formula; symmetry; theory; remark; result
WReCo2Si2; Cmc21; DFT (r2SCAN); -; "G-modulus 181.3 GPa; E 456 GPa"
TmMg₅In₃; No. 38; DFT (r2SCAN); -; heat of formation -0.22 eV/atom
GdBiI₅Br; No. 1; r2SCAN+rVV10; the magnetic order is undecided; net magnetization 0.88 Bohr magnetons per atom
Ca₂ThI₆; No. 12; r2SCAN+rVV10; -; heat of formation -1.51 eV/atom
FeCrTe; F-43m; DFT (PBEsol); -; net magnetization 0.67 Bohr magnetons per atom
LiTbMgHg₄; No. 129; DFT (r2SCAN); 4f moments left out; net magnetization 0.00 Bohr magnetons per atom
Rh₂Sn; No. 62; DFT (PBE); -; "ρ 11.13 g cm⁻³; formation energy ΔEcp relative to the most competing phases -13 meV atom⁻¹; E_coh 5.22 eV/atom; density of states at the Fermi energy 1.08 per eV per atom"
Rb₄BaS₃; No. 44; r2SCAN+rVV10; -; average volume per atom 41.3 Å³/atom
MgHPO₄; No. 4; hybrid DFT (HSE06); -; calculated VBM–CBM gap 7.58 eV
CsCrF₄; No. 15; r2SCAN+U+rVV10; the magnetic order is undecided; "maximum local magnetic moment 2.35 μB; magnetization 0.31 T; magnetic energy difference ΔE = E_other − EFM (lowest-energy other order) 0.0 meV per magnetic atom"
K3VBr5; P63/mcm; r2SCAN+U; -; net magnetization 0.00 Bohr magnetons per atom
AcAgO2; R-3m; DFT (r2SCAN); -; net magnetization 0.00 Bohr magnetons per atom
bromine monochloride; No. 63; hybrid DFT (HSE06); -; calculated smallest valence-to-conduction band separation at the same k-point 3.10 eV
lithium borohydride; No. 186; DFT (r2SCAN); -; average volume per atom 8.1 Å³/atom
Ta2TcRh; Fm-3m; DFT (r2SCAN); -; heat of formation -0.40 eV/atom
LaZnSn₂; No. 129; DFT (r2SCAN); -; heat of formation -0.55 eV/atom